Computed values

At the HSE06 level, In_Ga-v_N in wurtzite GaN (charge 0, spin 1/2, about Cs symmetry, nucleus: Ga with 3 N at 1.93 to 1.97 Å, 3.32 Å from the atom with the most spin, mean of 2 alike) shows a ⁶⁹Ga quadrupole coupling constant of 34.8 MHz, an asymmetry parameter of the electric-field-gradient (EFG) tensor of 0.37, a spin density integrated over the atom's Voronoi cell of 0.128 electrons, a s-orbital spin population in the atom's PAW sphere of 0.029 electrons, a p-orbital spin population in the atom's PAW sphere of 0.037 electrons and a N_d↑ − N_d↓ in the atom's PAW sphere of 0.006 electrons.
At the HSE06 level, Be_Ga-Si_Ga in β-Ga₂O₃ (charge +1, spin 1/2, on the Ga site with 4 O at a mean 1.84 Å and the Ga site with 4 O at a mean 1.84 Å, about Cs symmetry, nucleus: Ga with 6 O at 1.92 to 2.08 Å, 4.2 Å from the atom with the most spin, mean of 2 alike) shows a ⁶⁹Ga quadrupole coupling constant of 21.3 MHz, an asymmetry parameter of the electric-field-gradient (EFG) tensor of 0.22 and a spin density integrated over the atom's Voronoi cell of 0.000 electrons.